According to B3LYP-D4/C-PCM, the second transition state in the aqueous oxidation of the In-P bond of In(OH)2(H2O)-PH2 (a cluster model of InP) by H2O2 (1 further explicit water, etchant at 1 mol/L, multistep oxidation; at this point: In-O forms) has a In-P distance (bond to the leaving group) of 2.537 Å, a magnitude of the imaginary frequency of 56 cm-1, a In-O distance (forming bond) of 2.822 Å and an angle between the forming bond and the bond to the leaving group of 80 degrees.